Calculated properties

## a-Al₂O₃ (7.2 OH/nm²), reaction O-H* + InMe3 → O-InMe2* + CH4 (InMe3 = trimethylindium) at a full inhibitor layer of (dimethylamino)trimethylsilane (bound by SiMe3(NMe2) + H* → SiC3H9* + C2H7N; 2.7 per nm²), less one molecule per cell,, 1.11 nm² periodic slab, gas held at 10 Pa
transition-state theory on rev-vdW-DF2//r²SCAN+rVV10 results
remark: not checked against measurements; one patch of a glass that a learned potential made; the slab has a lower form; with estimated vibrations
log10 of the site-normalized net reaction rate in s⁻¹ at 150 °C, with competing channels neglected: 0.8
log10 of the site-normalized net reaction rate in s⁻¹ at 250 °C, with competing channels neglected: 0.1
log10 of the site-normalized net reaction rate in s⁻¹ at 350 °C, with competing channels neglected: -0.3

## bare W(110), WF6 adsorbed on a full inhibitor layer of bis(dimethylamino)dimethylsilane (bound by SiMe2(NMe2)2 → SiC4H12N* + C2H6N*; 1.3 per nm²), less one molecule per cell,, 1.48 nm² cell
rev-vdW-DF2//r²SCAN+rVV10 results
remark: not checked against measurements
molecular adsorption energy (negative if bound): -2.35 eV